Simulation summary

Measurements on O13 Sc2 Zr5 (R-3) find a density of 5420 kg/m³, or 5.42 g/cm³. At the HSE06 hybrid DFT level, rhombohedral O13 Sc2 Zr5 (space group R3) shows a calculated lowest direct bandgap of 5.61 eV, a calculated electronic band gap Eg with SOC included of 5.50 eV, a ρ_calc of 5.50 g/cm^3 and an energy above the lowest-energy combination of other phases of 40 meV per atom.
According to r2SCAN meta-GGA, AgCr5S8 (space group P21/m) has a bulk modulus B0 of 65 GPa.
At the DFT (PBEsol) level, hexagonal Si3 Ti2 Zr3 (space group P63/mcm) shows a volume of 17.1 Å³ per atom.
At the r2SCAN meta-GGA level, the (211) surface plane of cubic In1 O1 Sr3 (space group Pm-3m) shows a work function of 2.53 eV.